Relaxed structures from a DFT study of Pd at the coincidence interface of Rh(111) with Ti-terminated TiN(111)

They can include metastable forms and reference structures, such as a clean host or a free molecule. Learned potentials proposed many of the starting structures, and made any amorphous part.

A periodic cell (N39PdRh95Ti52), relaxed in r2SCAN with the first 42 atoms held:
187
Lattice="10.7495 0 0 -5.3747 9.3093 0 5.3747 -3.1031 22.6404" pbc="T T T"
N -0.007 6.211 18.443
N 8.236 -2.382 18.465
N 11.131 -1.672 18.489
N 14.062 -0.972 18.465
N 6.213 -0.243 18.474
N 9.096 0.505 18.489
N 11.999 1.18 18.489
N 4.157 1.887 18.52
N 7.029 2.67 18.52
N 9.928 3.368 18.465
N 2.043 4.051 18.474
N 4.915 4.766 18.52
N 7.847 5.515 18.474
Ti 10.742 0.004 19.644
Ti 12.8 -2.107 19.669
Ti 4.987 -1.451 19.657
Ti 7.885 -0.723 19.669
Ti 2.906 0.68 19.663
Ti 5.868 1.402 19.665
Ti 8.7 2.19 19.663
Ti 11.541 2.843 19.669
Ti 3.639 3.527 19.665
Ti 6.594 4.395 19.665
Ti 9.505 5.058 19.657
Ti 1.61 5.716 19.657
Ti 4.495 6.453 19.663
Rh 3.951 -0.752 21.787
Rh 6.628 -0.761 21.791
Rh 9.431 -0.79 21.755
Rh 12.085 -0.733 21.755
Rh 8.003 1.464 21.804
Rh 10.709 1.537 21.755
Rh 2.626 1.647 21.804
Rh 9.418 3.81 21.787
Rh 1.387 3.95 21.791
Rh 8.087 6.134 21.791
Rh -0.007 6.211 21.763
Rh 5.473 6.212 21.804
Rh 2.733 6.264 21.787
Rh 5.28 1.582 21.918
Rh 6.732 3.795 21.918
Rh 4.089 3.946 21.918
Rh -0.029 1.545 1.42
Rh 8.063 1.537 1.407
Rh 2.661 1.56 1.412
Rh 5.389 1.555 1.407
Rh -1.39 3.878 1.444
Rh 1.297 3.861 1.437
Rh 4.015 3.868 1.408
Rh 6.704 3.9 1.404
Rh 2.706 6.177 1.445
Rh 5.383 6.225 1.408
Rh -2.693 6.256 1.437
Rh 1.378 8.515 1.437
Rh 4.048 8.522 1.421
Rh -4.035 8.564 1.421
Rh -1.334 8.576 1.444
Rh -0.005 6.211 1.48
Rh 1.335 0.788 3.612
Rh 4.029 0.794 3.611
Rh 6.715 0.779 3.61
Rh 9.396 0.773 3.609
Rh -0.023 3.101 3.617
Rh 2.679 3.105 3.611
Rh 5.37 3.107 3.604
Rh 8.042 3.104 3.612
Rh -1.361 5.438 3.623
Rh 1.339 5.423 3.624
Rh 4.036 5.423 3.612
Rh 6.713 5.439 3.61
Rh -2.691 7.778 3.618
Rh 0.002 7.768 3.624
Rh 2.696 7.75 3.616
Rh 5.378 7.762 3.611
Rh 2.684 0.007 5.802
Rh 5.383 0.012 5.795
Rh 8.062 0.011 5.786
Rh 10.75 0.008 5.793
Rh 1.334 2.318 5.802
Rh 4.028 2.324 5.802
Rh 6.715 2.338 5.801
Rh 9.396 2.328 5.807
Rh 2.68 4.64 5.796
Rh -0.016 4.652 5.789
Rh 5.361 4.655 5.8
Rh 8.042 4.669 5.795
Rh -1.352 6.995 5.789
Rh 1.354 6.985 5.794
Rh 4.027 6.971 5.789
Rh 6.697 6.998 5.806
Rh -0.005 6.209 7.937
Rh 6.727 -0.765 7.965
Pd 9.411 -0.787 8.031
Rh 12.121 -0.755 8.01
Rh 4.065 -0.749 7.977
Rh 2.701 1.551 8.005
Rh 5.391 1.567 7.994
Rh 8.041 1.595 8.006
Rh 10.737 1.577 8.008
Rh 1.324 3.845 7.971
Rh 4.024 3.854 7.994
Rh 6.692 3.896 7.994
Rh 9.362 3.907 7.979
Rh 2.672 6.147 7.979
Rh 5.367 6.172 8.005
Rh 8.034 6.242 7.971
Rh 1.277 5.369 10.144
Rh -1.366 5.52 10.142
Rh 0.083 7.732 10.142
Rh 9.398 0.745 10.328
Rh 1.302 0.795 10.296
Rh 4.111 0.766 10.268
Rh 6.789 0.754 10.263
Rh -0.108 3.107 10.255
Rh 2.633 3.05 10.27
Rh 5.372 3.104 10.296
Rh 8.027 3.182 10.269
Rh 3.985 5.37 10.262
Rh 6.701 5.503 10.269
Rh 2.736 7.663 10.283
Rh 5.413 7.775 10.334
Rh -2.637 7.85 10.256
Ti 4.866 -1.391 12.392
Ti 7.828 -0.672 12.398
Ti 10.74 0.002 12.418
Ti 2.85 0.734 12.385
Ti 5.749 1.46 12.399
Ti 8.687 2.112 12.389
Ti 0.864 2.868 12.394
Ti 3.75 3.604 12.399
Ti 6.606 4.261 12.401
Ti 9.513 4.926 12.394
Ti 1.717 5.795 12.396
Ti 4.566 6.474 12.396
Ti 7.407 7.131 12.396
N 0.443 4.553 13.538
N -1.671 6.65 13.537
N 1.201 7.433 13.541
N 9.485 -1.171 13.572
N 12.389 -0.494 13.569
N 4.521 0.254 13.582
N 7.422 0.982 13.594
N 10.354 1.682 13.57
N 2.499 2.393 13.591
N 5.367 3.107 13.613
N 8.262 3.804 13.584
N 3.315 5.268 13.583
N 6.181 5.951 13.592
Ti -0.011 6.211 14.744
Ti 11.144 -1.673 14.793
Ti 3.29 -0.959 14.773
Ti 6.186 -0.225 14.773
Ti 9.089 0.497 14.793
Ti 11.994 1.192 14.792
Ti 4.133 1.908 14.784
Ti 7.023 2.64 14.786
Ti 9.927 3.345 14.775
Ti 2.069 4.066 14.77
Ti 4.944 4.775 14.786
Ti 7.843 5.486 14.773
Ti 2.882 6.941 14.776
N 12.803 -2.152 16.025
N 4.951 -1.43 16.014
N 7.842 -0.701 16.025
N 10.742 0.005 16.03
N 2.892 0.711 16.033
N 5.783 1.441 16.045
N 8.681 2.163 16.034
N 11.58 2.869 16.024
N 3.714 3.582 16.045
N 6.604 4.302 16.045
N 9.505 5.017 16.014
N 1.644 5.737 16.014
N 4.529 6.45 16.035
Ti 6.601 -1.899 17.273
Ti 9.491 -1.181 17.267
Ti 12.395 -0.486 17.267
Ti 4.547 0.236 17.286
Ti 7.445 0.97 17.284
Ti 10.34 1.682 17.267
Ti 2.477 2.378 17.283
Ti 5.368 3.108 17.315
Ti 8.265 3.835 17.285
Ti 0.415 4.543 17.273
Ti 3.29 5.254 17.287
Ti 6.181 5.975 17.284
Ti 9.086 6.68 17.272

A periodic cell (N39PdRh95Ti52), relaxed in r2SCAN with the first 42 atoms held:
187
Lattice="10.7495 0 0 -5.3747 9.3093 0 5.3747 -3.1031 22.6404" pbc="T T T"
N -0.007 6.211 18.443
N 8.236 -2.382 18.465
N 11.131 -1.672 18.489
N 14.062 -0.972 18.465
N 6.213 -0.243 18.474
N 9.096 0.505 18.489
N 11.999 1.18 18.489
N 4.157 1.887 18.52
N 7.029 2.67 18.52
N 9.928 3.368 18.465
N 2.043 4.051 18.474
N 4.915 4.766 18.52
N 7.847 5.515 18.474
Ti 10.742 0.004 19.644
Ti 12.8 -2.107 19.669
Ti 4.987 -1.451 19.657
Ti 7.885 -0.723 19.669
Ti 2.906 0.68 19.663
Ti 5.868 1.402 19.665
Ti 8.7 2.19 19.663
Ti 11.541 2.843 19.669
Ti 3.639 3.527 19.665
Ti 6.594 4.395 19.665
Ti 9.505 5.058 19.657
Ti 1.61 5.716 19.657
Ti 4.495 6.453 19.663
Rh 3.951 -0.752 21.787
Rh 6.628 -0.761 21.791
Rh 9.431 -0.79 21.755
Rh 12.085 -0.733 21.755
Rh 8.003 1.464 21.804
Rh 10.709 1.537 21.755
Rh 2.626 1.647 21.804
Rh 9.418 3.81 21.787
Rh 1.387 3.95 21.791
Rh 8.087 6.134 21.791
Rh -0.007 6.211 21.763
Rh 5.473 6.212 21.804
Rh 2.733 6.264 21.787
Rh 5.28 1.582 21.918
Rh 6.732 3.795 21.918
Rh 4.089 3.946 21.918
Rh -0.03 1.544 1.42
Rh 8.062 1.536 1.407
Rh 2.662 1.561 1.409
Rh 5.388 1.556 1.404
Rh -1.389 3.877 1.447
Rh 1.297 3.861 1.438
Rh 4.015 3.868 1.404
Rh 6.703 3.899 1.408
Rh 2.706 6.178 1.445
Rh 5.382 6.227 1.409
Rh -2.692 6.257 1.439
Rh 1.378 8.516 1.438
Rh 4.048 8.523 1.422
Rh -4.035 8.565 1.421
Rh -1.333 8.576 1.443
Rh -0.005 6.212 1.479
Rh 1.334 0.788 3.61
Rh 4.03 0.796 3.609
Rh 6.716 0.778 3.609
Rh 9.395 0.773 3.611
Rh -0.023 3.101 3.619
Rh 2.679 3.107 3.608
Rh 5.37 3.109 3.604
Rh 8.041 3.103 3.612
Rh -1.36 5.439 3.624
Rh 1.342 5.426 3.625
Rh 4.035 5.426 3.612
Rh 6.711 5.44 3.609
Rh -2.691 7.78 3.618
Rh 0.004 7.771 3.624
Rh 2.696 7.752 3.617
Rh 5.376 7.764 3.612
Rh 2.683 0 5.789
Rh 5.38 0.016 5.8
Rh 8.07 0.009 5.8
Rh 10.747 0.009 5.813
Rh 1.326 2.325 5.789
Rh 4.036 2.33 5.787
Rh 6.716 2.34 5.802
Rh 9.394 2.336 5.803
Rh 2.679 4.637 5.801
Rh -0.017 4.653 5.79
Rh 5.361 4.66 5.8
Rh 8.04 4.671 5.796
Rh -1.353 6.997 5.789
Rh 1.35 6.985 5.79
Rh 4.025 6.984 5.803
Rh 6.701 6.997 5.8
Rh -0.007 6.21 7.935
Rh 4.079 -0.77 7.975
Rh 6.754 -0.765 7.973
Rh 9.406 -0.788 8.011
Rh 12.078 -0.776 8.009
Pd 2.694 1.545 8.028
Rh 5.412 1.566 7.996
Rh 8.048 1.577 8.007
Rh 10.699 1.559 8.011
Rh 1.308 3.866 7.971
Rh 4.034 3.876 7.991
Rh 6.691 3.899 7.993
Rh 9.356 3.908 7.979
Rh 2.68 6.167 7.979
Rh 5.355 6.196 8.006
Rh 8.032 6.244 7.97
Rh 1.275 5.379 10.142
Rh -1.369 5.529 10.146
Rh 0.082 7.74 10.142
Rh -2.646 7.864 10.248
Rh 9.398 0.746 10.304
Rh 1.297 0.803 10.327
Rh 4.119 0.77 10.296
Rh 6.789 0.765 10.273
Rh -0.106 3.11 10.25
Rh 2.631 3.056 10.298
Rh 5.368 3.109 10.292
Rh 8.026 3.189 10.268
Rh 3.978 5.372 10.268
Rh 6.695 5.511 10.271
Rh 2.734 7.675 10.253
Rh 5.397 7.783 10.304
Ti 4.867 -1.391 12.393
Ti 7.828 -0.672 12.397
Ti 10.743 0.005 12.415
Ti 2.85 0.732 12.392
Ti 5.748 1.458 12.405
Ti 8.682 2.115 12.387
Ti 0.862 2.864 12.401
Ti 3.749 3.603 12.404
Ti 6.605 4.261 12.401
Ti 9.514 4.924 12.392
Ti 1.719 5.791 12.394
Ti 4.569 6.474 12.391
Ti 7.411 7.129 12.393
N 0.444 4.553 13.539
N -1.67 6.649 13.538
N 1.203 7.431 13.538
N 9.485 -1.172 13.568
N 12.388 -0.497 13.57
N 4.522 0.252 13.588
N 7.422 0.98 13.594
N 10.352 1.681 13.57
N 2.498 2.392 13.596
N 5.368 3.107 13.616
N 8.261 3.803 13.584
N 3.316 5.268 13.584
N 6.182 5.95 13.592
Ti -0.01 6.211 14.742
Ti 11.144 -1.673 14.791
Ti 3.289 -0.961 14.775
Ti 6.188 -0.228 14.774
Ti 9.089 0.496 14.79
Ti 11.993 1.19 14.793
Ti 4.133 1.909 14.788
Ti 7.023 2.639 14.787
Ti 9.927 3.344 14.775
Ti 2.069 4.066 14.774
Ti 4.945 4.776 14.786
Ti 7.844 5.484 14.772
Ti 2.883 6.941 14.775
N 12.802 -2.153 16.024
N 4.951 -1.431 16.014
N 7.843 -0.701 16.025
N 10.742 0.004 16.03
N 2.891 0.71 16.035
N 5.784 1.44 16.046
N 8.682 2.162 16.034
N 11.58 2.868 16.025
N 3.715 3.582 16.046
N 6.604 4.302 16.045
N 9.505 5.017 16.013
N 1.645 5.737 16.014
N 4.529 6.45 16.034
Ti 6.602 -1.899 17.273
Ti 9.491 -1.181 17.267
Ti 12.395 -0.487 17.267
Ti 4.547 0.236 17.286
Ti 7.445 0.97 17.284
Ti 10.34 1.682 17.267
Ti 2.477 2.378 17.285
Ti 5.368 3.108 17.316
Ti 8.265 3.834 17.286
Ti 0.415 4.542 17.273
Ti 3.291 5.253 17.287
Ti 6.181 5.975 17.283
Ti 9.086 6.679 17.272

A periodic cell (N39PdRh95Ti52), relaxed in r2SCAN with the first 42 atoms held:
187
Lattice="10.7495 0 0 -5.3747 9.3093 0 5.3747 -3.1031 22.6404" pbc="T T T"
N -0.007 6.211 18.443
N 8.236 -2.382 18.465
N 11.131 -1.672 18.489
N 14.062 -0.972 18.465
N 6.213 -0.243 18.474
N 9.096 0.505 18.489
N 11.999 1.18 18.489
N 4.157 1.887 18.52
N 7.029 2.67 18.52
N 9.928 3.368 18.465
N 2.043 4.051 18.474
N 4.915 4.766 18.52
N 7.847 5.515 18.474
Ti 10.742 0.004 19.644
Ti 12.8 -2.107 19.669
Ti 4.987 -1.451 19.657
Ti 7.885 -0.723 19.669
Ti 2.906 0.68 19.663
Ti 5.868 1.402 19.665
Ti 8.7 2.19 19.663
Ti 11.541 2.843 19.669
Ti 3.639 3.527 19.665
Ti 6.594 4.395 19.665
Ti 9.505 5.058 19.657
Ti 1.61 5.716 19.657
Ti 4.495 6.453 19.663
Rh 3.951 -0.752 21.787
Rh 6.628 -0.761 21.791
Rh 9.431 -0.79 21.755
Rh 12.085 -0.733 21.755
Rh 8.003 1.464 21.804
Rh 10.709 1.537 21.755
Rh 2.626 1.647 21.804
Rh 9.418 3.81 21.787
Rh 1.387 3.95 21.791
Rh 8.087 6.134 21.791
Rh -0.007 6.211 21.763
Rh 5.473 6.212 21.804
Rh 2.733 6.264 21.787
Rh 5.28 1.582 21.918
Rh 6.732 3.795 21.918
Rh 4.089 3.946 21.918
Rh -0.026 1.543 1.424
Rh 8.063 1.535 1.411
Rh 2.664 1.561 1.409
Rh 5.389 1.556 1.404
Rh -1.388 3.878 1.447
Rh 1.3 3.86 1.438
Rh 4.016 3.866 1.405
Rh 6.705 3.9 1.405
Rh 2.707 6.177 1.445
Rh 5.384 6.225 1.409
Rh -2.692 6.256 1.437
Rh 1.38 8.514 1.437
Rh 4.05 8.522 1.421
Rh -4.033 8.564 1.421
Rh -1.332 8.576 1.445
Rh -0.004 6.211 1.48
Rh 1.338 0.787 3.614
Rh 4.033 0.794 3.611
Rh 6.721 0.779 3.608
Rh 9.4 0.772 3.612
Rh -0.019 3.099 3.617
Rh 2.683 3.106 3.611
Rh 5.371 3.107 3.605
Rh 8.044 3.102 3.612
Rh -1.358 5.436 3.624
Rh 1.345 5.424 3.625
Rh 4.039 5.424 3.612
Rh 6.712 5.438 3.609
Rh 2.7 7.749 3.618
Rh -2.688 7.779 3.616
Rh 0.006 7.769 3.623
Rh 5.38 7.761 3.612
Rh 2.68 0.01 5.79
Rh 5.398 0.016 5.783
Rh 8.074 0.008 5.802
Rh 10.746 0.004 5.809
Rh 1.335 2.317 5.802
Rh 4.032 2.318 5.808
Rh 6.72 2.337 5.802
Rh 9.4 2.332 5.804
Rh -0.011 4.649 5.788
Rh 2.684 4.641 5.796
Rh 5.363 4.658 5.801
Rh 8.045 4.668 5.795
Rh -1.347 6.986 5.777
Rh 1.349 6.986 5.795
Rh 4.03 6.98 5.803
Rh 6.709 6.998 5.804
Rh 0.013 6.19 7.937
Pd 4.065 -0.754 7.994
Rh 6.779 -0.768 7.977
Rh 9.414 -0.788 8.011
Rh 12.078 -0.76 8.009
Rh 2.69 1.569 8.006
Rh 5.405 1.587 7.998
Rh 8.055 1.575 8.006
Rh 10.726 1.556 8.011
Rh 1.326 3.844 7.969
Rh 4.028 3.856 7.995
Rh 6.695 3.897 7.994
Rh 9.364 3.904 7.976
Rh 2.689 6.165 7.98
Rh 5.358 6.194 8.008
Rh 8.023 6.22 7.969
Rh 1.29 5.368 10.139
Rh -1.357 5.526 10.136
Rh 0.102 7.732 10.17
Rh 9.41 0.745 10.304
Rh 1.316 0.798 10.299
Rh 4.121 0.769 10.296
Rh 6.792 0.765 10.266
Rh -0.102 3.108 10.253
Rh 2.637 3.055 10.27
Rh 5.379 3.111 10.3
Rh 8.034 3.187 10.267
Rh 3.988 5.37 10.267
Rh 6.704 5.508 10.273
Rh 2.752 7.672 10.258
Rh 5.411 7.782 10.306
Rh -2.632 7.852 10.271
Ti 4.865 -1.391 12.397
Ti 7.822 -0.67 12.394
Ti 10.737 0.003 12.415
Ti 2.849 0.733 12.392
Ti 5.748 1.46 12.406
Ti 8.681 2.115 12.387
Ti 0.862 2.867 12.395
Ti 3.749 3.604 12.401
Ti 6.603 4.263 12.403
Ti 9.51 4.927 12.391
Ti 1.714 5.796 12.393
Ti 4.566 6.475 12.392
Ti 7.406 7.134 12.395
N 0.441 4.554 13.536
N -1.674 6.65 13.54
N 1.201 7.433 13.543
N 9.482 -1.17 13.568
N 12.386 -0.494 13.57
N 4.519 0.255 13.589
N 7.42 0.981 13.593
N 10.351 1.682 13.568
N 2.497 2.393 13.593
N 5.365 3.108 13.615
N 8.26 3.804 13.583
N 3.313 5.269 13.582
N 6.179 5.951 13.594
Ti -0.012 6.211 14.744
Ti 11.142 -1.673 14.792
Ti 3.287 -0.96 14.776
Ti 6.186 -0.225 14.775
Ti 9.086 0.497 14.79
Ti 11.991 1.192 14.792
Ti 4.131 1.91 14.787
Ti 7.022 2.64 14.786
Ti 9.925 3.344 14.773
Ti 2.067 4.067 14.771
Ti 4.942 4.776 14.786
Ti 7.842 5.484 14.773
Ti 2.882 6.941 14.775
N 12.801 -2.153 16.025
N 4.95 -1.43 16.015
N 7.842 -0.701 16.025
N 10.741 0.005 16.029
N 2.89 0.711 16.035
N 5.782 1.441 16.046
N 8.681 2.163 16.034
N 11.579 2.869 16.024
N 3.713 3.583 16.045
N 6.603 4.302 16.045
N 9.504 5.017 16.013
N 1.643 5.737 16.013
N 4.527 6.451 16.034
Ti 6.601 -1.899 17.273
Ti 9.491 -1.181 17.267
Ti 12.394 -0.486 17.267
Ti 4.547 0.236 17.287
Ti 7.445 0.97 17.285
Ti 10.34 1.682 17.267
Ti 2.476 2.378 17.284
Ti 5.368 3.108 17.316
Ti 8.264 3.834 17.285
Ti 0.414 4.543 17.272
Ti 3.29 5.254 17.287
Ti 6.18 5.976 17.283
Ti 9.085 6.679 17.272

A periodic cell (N39PdRh95Ti52), relaxed in r2SCAN with the first 42 atoms held:
187
Lattice="10.7495 0 0 -5.3747 9.3093 0 5.3747 -3.1031 22.6404" pbc="T T T"
N -0.007 6.211 18.443
N 8.236 -2.382 18.465
N 11.131 -1.672 18.489
N 14.062 -0.972 18.465
N 6.213 -0.243 18.474
N 9.096 0.505 18.489
N 11.999 1.18 18.489
N 4.157 1.887 18.52
N 7.029 2.67 18.52
N 9.928 3.368 18.465
N 2.043 4.051 18.474
N 4.915 4.766 18.52
N 7.847 5.515 18.474
Ti 10.742 0.004 19.644
Ti 12.8 -2.107 19.669
Ti 4.987 -1.451 19.657
Ti 7.885 -0.723 19.669
Ti 2.906 0.68 19.663
Ti 5.868 1.402 19.665
Ti 8.7 2.19 19.663
Ti 11.541 2.843 19.669
Ti 3.639 3.527 19.665
Ti 6.594 4.395 19.665
Ti 9.505 5.058 19.657
Ti 1.61 5.716 19.657
Ti 4.495 6.453 19.663
Rh 3.951 -0.752 21.787
Rh 6.628 -0.761 21.791
Rh 9.431 -0.79 21.755
Rh 12.085 -0.733 21.755
Rh 8.003 1.464 21.804
Rh 10.709 1.537 21.755
Rh 2.626 1.647 21.804
Rh 9.418 3.81 21.787
Rh 1.387 3.95 21.791
Rh 8.087 6.134 21.791
Rh -0.007 6.211 21.763
Rh 5.473 6.212 21.804
Rh 2.733 6.264 21.787
Rh 5.28 1.582 21.918
Rh 6.732 3.795 21.918
Rh 4.089 3.946 21.918
Rh -0.03 1.543 1.42
Rh 8.062 1.536 1.408
Rh 2.662 1.559 1.409
Rh 5.388 1.555 1.405
Rh -1.391 3.877 1.444
Rh 1.297 3.86 1.438
Rh 4.015 3.865 1.405
Rh 6.703 3.898 1.404
Rh 2.706 6.177 1.445
Rh 5.381 6.223 1.412
Rh -2.692 6.255 1.44
Rh 1.378 8.514 1.438
Rh 4.047 8.522 1.421
Rh -4.035 8.564 1.424
Rh -1.333 8.575 1.444
Rh -0.006 6.211 1.48
Rh 1.334 0.784 3.612
Rh 4.031 0.793 3.612
Rh 6.715 0.777 3.609
Rh 9.395 0.772 3.612
Rh -0.023 3.098 3.617
Rh 2.679 3.103 3.609
Rh 5.369 3.104 3.605
Rh 8.041 3.1 3.613
Rh -1.363 5.437 3.624
Rh 1.34 5.422 3.623
Rh 4.037 5.423 3.613
Rh 6.711 5.436 3.609
Rh -2.691 7.779 3.617
Rh 0.004 7.77 3.624
Rh 2.695 7.75 3.618
Rh 5.377 7.761 3.612
Rh 2.683 0.002 5.804
Rh 5.386 0.009 5.796
Rh 8.069 0.007 5.801
Rh 10.742 0.001 5.809
Rh 1.333 2.305 5.786
Rh 4.024 2.324 5.806
Rh 6.716 2.334 5.802
Rh 9.401 2.333 5.81
Rh 2.687 4.644 5.782
Rh -0.024 4.656 5.777
Rh 5.361 4.656 5.801
Rh 8.039 4.668 5.795
Rh -1.354 6.995 5.79
Rh 1.349 6.976 5.794
Rh 4.027 6.979 5.804
Rh 6.701 6.994 5.802
Rh -0.017 6.225 7.937
Rh 4.065 -0.755 7.978
Rh 6.751 -0.77 7.973
Rh 9.406 -0.795 8.011
Rh 12.097 -0.76 8.01
Rh 2.719 1.525 8.007
Rh 10.708 1.527 8.013
Rh 5.393 1.561 7.997
Rh 8.047 1.571 8.009
Pd 1.316 3.833 7.986
Rh 4.044 3.852 7.994
Rh 6.688 3.895 7.994
Rh 9.336 3.902 7.98
Rh 2.689 6.179 7.979
Rh 5.357 6.192 8.005
Rh 8.03 6.24 7.971
Rh -1.369 5.514 10.139
Rh 0.081 7.731 10.145
Rh 1.274 5.362 10.161
Rh 9.397 0.734 10.304
Rh 1.303 0.799 10.297
Rh 4.112 0.759 10.271
Rh 6.784 0.756 10.271
Rh 2.635 3.047 10.288
Rh -0.121 3.099 10.277
Rh 5.369 3.103 10.3
Rh 8.018 3.179 10.269
Rh 3.977 5.365 10.26
Rh 6.694 5.505 10.272
Rh 2.735 7.667 10.259
Rh -2.643 7.848 10.255
Rh 5.402 7.778 10.304
Ti 4.868 -1.389 12.394
Ti 7.828 -0.669 12.396
Ti 10.741 0.003 12.414
Ti 2.851 0.735 12.388
Ti 5.749 1.461 12.404
Ti 8.685 2.117 12.388
Ti 0.862 2.869 12.397
Ti 3.749 3.602 12.402
Ti 6.605 4.261 12.403
Ti 9.514 4.93 12.396
Ti 1.716 5.797 12.395
Ti 4.568 6.474 12.389
Ti 7.409 7.131 12.396
N 0.444 4.555 13.541
N -1.671 6.652 13.539
N 1.202 7.435 13.541
N 9.485 -1.171 13.568
N 12.389 -0.494 13.567
N 4.521 0.254 13.585
N 7.422 0.982 13.593
N 10.354 1.682 13.569
N 2.498 2.393 13.595
N 5.367 3.108 13.616
N 8.263 3.804 13.583
N 3.315 5.269 13.584
N 6.181 5.951 13.593
Ti -0.01 6.213 14.745
Ti 11.144 -1.672 14.79
Ti 3.289 -0.959 14.774
Ti 6.187 -0.225 14.773
Ti 9.089 0.497 14.791
Ti 11.993 1.191 14.792
Ti 4.133 1.909 14.787
Ti 7.024 2.64 14.787
Ti 9.927 3.344 14.775
Ti 2.07 4.067 14.773
Ti 4.945 4.777 14.786
Ti 7.844 5.486 14.773
Ti 2.884 6.942 14.775
N 12.802 -2.152 16.024
N 4.951 -1.429 16.014
N 7.843 -0.7 16.025
N 10.742 0.005 16.029
N 2.891 0.711 16.034
N 5.783 1.441 16.046
N 8.682 2.162 16.034
N 11.58 2.869 16.025
N 3.715 3.582 16.046
N 6.604 4.303 16.045
N 9.505 5.018 16.014
N 1.645 5.738 16.014
N 4.529 6.451 16.034
Ti 6.602 -1.899 17.273
Ti 9.491 -1.181 17.266
Ti 12.395 -0.486 17.267
Ti 4.547 0.236 17.287
Ti 7.445 0.97 17.285
Ti 10.34 1.683 17.267
Ti 2.477 2.378 17.284
Ti 5.368 3.108 17.315
Ti 8.265 3.835 17.286
Ti 0.415 4.543 17.273
Ti 3.291 5.254 17.287
Ti 6.181 5.976 17.284
Ti 9.086 6.68 17.272
